DFT results

According to PBEsol, KGeO [I4/mmm] has a DOS near E_F (about ±0.2 eV) of 0.306 states/eV per atom.
At the mBEEF level, S3Sn2Te3Zr [P3m1] shows a DOS near E_F (about ±0.2 eV) of 0.206 states/eV per atom.
According to SCAN, B2 VRu [Pm-3m] (at 12 GPa) has a DOS near E_F (about ±0.2 eV) of 1.412 states/eV per atom and a mean carrier speed at the Fermi energy of 3.532 10⁵ m/s.
At the vdW-DF2 level, Cd2Pb3VZn [C2/m] (remark: not the ground state) shows a DOS near E_F (about ±0.2 eV) of 0.861 states/eV per atom, a spin polarization near the Fermi level of 36.22 % and a largest on-site spin moment of 2.011 Bohr magnetons.
At the r2SCAN level, Pd6CuIn2 [C2/m] shows a DOS near E_F (about ±0.2 eV) of 0.373 states/eV per atom.
According to r2SCAN, CoFe4Mn4 [I4/mmm] has a DOS near E_F (about ±0.2 eV) of 1.679 states/eV per atom.
At the WC level, Ba2Pt [R-3m] shows a DOS near E_F (about ±0.2 eV) of 0.503 states/eV per atom and a mean carrier speed at the Fermi energy of 4.328 10⁵ m/s.
According to TPSS, Hg2S3Sn2Te [P4mm] has a DOS near E_F (about ±0.2 eV) of 0.324 states/eV per atom.